At the HISS level, Mo on Al's site in α-Al2O3 (R-3c) (net spin 1 μB at charge +2 and 2 μB at charge +1) (remark: this method missed its lab check) shows an ε(+2/+1) − E_v of 2.59 eV and an E_c − ε(+2/+1) of 6.85 eV.

According to r²SCAN, the C(i)-S(C) complex in 4H-silicon carbide (at a hexagonal (h) C lattice site, total spin moment 0 μB in the +2 charge state and 1 μB in the +1 charge state) (remark: it has rearranged away from the named sites; the pair isn't bound at some charges; this method missed its lab check) has an ε(+2/+1) − E_v of 0.91 eV and an E_c − ε(+2/+1) of 1.69 eV.

At the r²SCAN level, the Mn(Ga)-Ca(Ga) complex in α-gallium nitride (energetically preferred configuration in each charge state) (remark: not checked against measurements) shows an ε(+1/0) − E_v of 0.82 eV, a rate of change with pressure of E_T − E_V for the (+1/0) level of 2 meV/GPa and a d[E_C − ε(+1/0)]/dP of 34 meV/GPa.

At the r2SCAN with HSE06 band edges level, a Ge(Sb) center in ordered AlSb0.125As0.875 (F-43m) (ordered alloy) (remark: may be too deep; only probably shallow; this method missed its lab check) shows an ε(0/−1) − E_v of 0.22 eV and an E_c − ε(0/−1) of 1.44 eV.

At the HSE level, an As(i) center in α-quartz germanium dioxide (remark: a lower state may be missing; a charge may not be stable; an unsure finite-size correction; the carriers may be the host's own; the host's gap may be too narrow; this method missed its lab check) shows an ε(+5/+3) − E_v of 0.22 eV.

Experiment gives GaP (F-43m) a defect level above the valence band of 388 meV (for Mn, acceptor) and a defect level above the valence band of 400 meV (for Mn, acceptor, Mn3+ (d4)). At the r²SCAN level, a Mn(Ga) center in zinc-blende gallium phosphide (F-43m) (N↑ − N↓ equivalent to 4 μB at q = 0 and 5 μB at q = -1) (remark: this method missed its lab check) shows an ε(0/−1) − E_v of 0.28 eV and an E_c − ε(0/−1) of 1.56 eV.

At the r²SCAN level, the Si(Hf)-Sc(Hf) complex in monoclinic hafnium oxide (energetically preferred configuration in each charge state) (remark: not checked against measurements) shows an ε(−1/−2) − E_v of 4.01 eV, a rate of change with pressure of E_T − E_V for the (-1/-2) level of 28 meV/GPa and a d[E_C − ε(-1/-2)]/dP of -23 meV/GPa.

According to r2SCAN with HSE06 band edges, a Pt(B) center in Al7BN8 (Cm) (ordered alloy) (remark: spin-orbit coupling matters here, and is left out; less sure for a partly filled d or f shell; the host's gap may be too narrow) has an ε(+2/+1) − E_v of 0.60 eV, an E_c − ε(+2/+1) of 4.48 eV, an ε(+1/0) − E_v of 1.60 eV, an E_c − ε(+1/0) of 3.49 eV, an ε(0/−1) − E_v of 2.47 eV and an E_c − ε(0/−1) of 2.61 eV.

According to r2SCAN with HSE06 band edges, vanadium (V, which isn't a vacancy) on Zn's site in zinc-blende ZnS (F-43m) (remark: less sure for a partly filled d or f shell; the host's gap may be too narrow; this method missed its lab check) has an ε(+1/0) − E_v of 1.93 eV and an E_c − ε(+1/0) of 1.45 eV.

According to HSEsol, the Mg(Al)-F(O) complex in rhombohedral perovskite lanthanum aluminate (energetically preferred configuration in each charge state) (remark: not checked against measurements) has an ε(+1/0) − E_v of 0.18 eV.

At the HISS level, vanadium (V, which isn't a vacancy) on Zr's site in monoclinic ZrO2 (P21/c) (net spin 1 μB at charge 0 and 2 μB at charge -1) (remark: this method missed its lab check) shows an ε(0/−1) − E_v of 2.63 eV and an E_c − ε(0/−1) of 3.51 eV.

According to HISS, B on C's site next to a vacancy of C in C (Fd-3m) (net spin 0 μB at charge +1 and 1 μB at charge 0) (remark: this method missed its lab check) has an ε(+1/0) − E_v of 0.83 eV and an E_c − ε(+1/0) of 5.19 eV.